Calculated properties

Formula	Space group	Functional	Bulk modulus [GPa]
ordered Ge0.3125Si0.6875	Cm	DFT-r2SCAN	89